Task: estimate the r2SCAN on HSE06 geometries result for Mn on Al's site in wurtzite AlN (space group P63mc) (charge +2, spin 1, about C3v symmetry, nucleus: Al with 4 N at 1.87 to 1.97 Å, 3.12 Å from the atom with the most spin, mean of 3 alike).
Answer: quadrupole coupling constant CQ(²⁷Al) 7.95 MHz and N↑ − N↓ in the atom's Voronoi cell 0.007 electrons